B2AsP (Cm); r²SCAN; polycrystalline longitudinal sound velocity 9.313 km s⁻¹; polycrystalline transverse sound velocity 6.090 km s⁻¹; ΘD (elastic) 853.1 K
cubic Cs2HgGeCl6 (Fm-3m); PET-MAD-S 1.6 (machine-learned potential); polycrystalline longitudinal sound velocity 3.422 km s⁻¹; polycrystalline transverse sound velocity 1.780 km s⁻¹; ΘD (elastic) 191.4 K
Nb2V3Zn (Amm2); PBEsol; polycrystalline longitudinal sound velocity 5.384 km s⁻¹; polycrystalline transverse sound velocity 2.176 km s⁻¹; ΘD (elastic) 299.8 K
orthorhombic NbWTiC3 (Amm2); PBEsol; polycrystalline longitudinal sound velocity 6.772 km s⁻¹; polycrystalline transverse sound velocity 3.295 km s⁻¹; ΘD (elastic) 499.8 K
cubic TiV2Cu (F-43m); SevenNet-0 (machine-learned potential); polycrystalline longitudinal sound velocity 5.349 km s⁻¹; polycrystalline transverse sound velocity 2.116 km s⁻¹; ΘD (elastic) 297.4 K
ZrTiCo2Si2 (Imma); PBEsol; polycrystalline longitudinal sound velocity 7.036 km s⁻¹; polycrystalline transverse sound velocity 3.995 km s⁻¹; ΘD (elastic) 550.6 K
rhombohedral Mg2AlIn3Se8 (R-3m); PBEsol; polycrystalline longitudinal sound velocity 4.133 km s⁻¹; polycrystalline transverse sound velocity 2.010 km s⁻¹; ΘD (elastic) 230.6 K
orthorhombic CaAlSi (Imma); PBEsol; polycrystalline longitudinal sound velocity 6.975 km s⁻¹; polycrystalline transverse sound velocity 4.255 km s⁻¹; ΘD (elastic) 524.7 K
cubic Cu3AuN (Pm-3m); PET-OMAD-S (machine-learned potential); polycrystalline longitudinal sound velocity 4.548 km s⁻¹; polycrystalline transverse sound velocity 2.153 km s⁻¹; ΘD (elastic) 318.0 K
rhombohedral KFeO3 (R3); PBEsol; polycrystalline longitudinal sound velocity 5.911 km s⁻¹; polycrystalline transverse sound velocity 3.233 km s⁻¹; ΘD (elastic) 458.1 K
Zn3In3AsP2Te3 (Cm); PBEsol; polycrystalline longitudinal sound velocity 4.096 km s⁻¹; polycrystalline transverse sound velocity 2.201 km s⁻¹; ΘD (elastic) 243.7 K
wurtzite AlAs; PBEsol; polycrystalline longitudinal sound velocity 5.770 km s⁻¹; polycrystalline transverse sound velocity 3.207 km s⁻¹; ΘD (elastic) 374.4 K [experiment: AlAs (F-43m): longitudinal speed of sound = 5.7 km/s (approximate, derived from GaAs/AlAs superlattice line frequencies with elastic model, along growth axis, Raman folded acoustic phonons); AlAs (cubic, F-43m): Debye temperature = 417 K (300 K)]